crystal, symmetry, functional, result
Y-Ti-Pd compound YTiPd6, "P4/mmm, No. 123", r²SCAN, Y-site Vzz 0.75 ×10²¹ V/m²; EFG asymmetry parameter η at the Y site 0.00; Ti-site Vzz -0.61 ×10²¹ V/m²; EFG asymmetry parameter η at the Ti site 0.00; absolute value of the nuclear quadrupole coupling constant of titanium 3.66 MHz; frequency of the uppermost Ti NQR line 0.784 MHz
La-In-Bi compound La5In2Bi2, "Cmce, No. 64", r2SCAN+rVV10, volume per atom 34 Å^3/atom
barium tantalum fluoride BaTaF7, "P2_1/m, No. 11", r²SCAN, 5p orbital population per Ba atom (occupied states) 6.0; DOS-weighted average of E − E_VBM over occupied Ba 5p states -8.31 eV; 5d orbital population per Ta atom (occupied states) 2.0; DOS-weighted average of E − E_VBM over occupied Ta 5d states -3.44 eV; 2p orbital population per F atom (occupied states) 5.6; DOS-weighted average of E − E_VBM over occupied F 2p states -1.71 eV
La2SiO4I2, "P-1, No. 2", r2SCAN+rVV10, bulk modulus B0 30 GPa
YRhBN, P4/nmm, r²SCAN, ⟨q_Bader⟩(Y) 1.96 e; ⟨q_Bader⟩(Rh) -0.58 e; ⟨q_Bader⟩(B) 0.73 e; ⟨q_Bader⟩(N) -2.11 e
lithium cobalt manganese oxide Li4CoMnO6, "C2, No. 5", r2SCAN+U, Co-site Vzz -18.2 ×10²¹ V/m²; EFG asymmetry parameter η at the Co site 0.03; absolute value of the nuclear quadrupole coupling constant of cobalt 185 MHz; frequency of the uppermost Co NQR line 39.6 MHz; Mn-site Vzz 1.45 ×10²¹ V/m²; EFG asymmetry parameter η at the Mn site 0.18
TlCmTe2, "R-3m, No. 166", r2SCAN+rVV10, largest magnetic moment from the spin density integrated over an atomic sphere 6.85 μ_B
ScCu3Al2, P63/mmc, r²SCAN, CIE 1976 lightness 80; a* (CIELAB colour) 1; CIE 1976 b* coordinate 1; CIELAB chroma 2
Mg-Pd-Au compound Mg2PdAu5, "Pbam, No. 55", r²SCAN, DOS at EF 0.33 per eV per atom
PtTeSe4, "C2/m, No. 12", r2SCAN+rVV10, electron band mass 0.34 m0
La2O2(CN2), "P6_3/mmc, No. 194", r²SCAN, bulk modulus B0 105 GPa
calcium iridium silver carbide Ca2IrAgC, "P4/mmm, No. 123", r²SCAN, mean atoms-in-molecules (AIM) basin volume for Ca 13.7 Å3; mean atoms-in-molecules (AIM) basin volume for Ir 28.2 Å3; mean atoms-in-molecules (AIM) basin volume for Ag 31.8 Å3; mean atoms-in-molecules (AIM) basin volume for C 13.4 Å3